First-principles data

Within r²SCAN+rVV10, SiH2I2 on clean β-Si3N4(0001) (0.67 intact molecules per nm²) (remark: the surface is metastable, as it has a lower form; at best metastable, as a reacted form is lower in r2SCAN+rVV10) is found to have a shortest I(adsorbate)-Si(surface) bond length of 2.69 Å, a largest Δr(I–Si) upon adsorption of 0.077 Å and a largest Δr(Si–H) upon adsorption of -0.003 Å.
Within rev-vdW-DF2, iodine adatom on Si-terminated MoSi2(112) (tetragonal) bearing 1.8 preadsorbed C6H6 groups per square nanometre (supercell area of 1.65 nm²) (remark: an adsorbed state may be short-lived) is found to have a shortest adsorbate-to-substrate I–Si bond distance of 2.58 Å.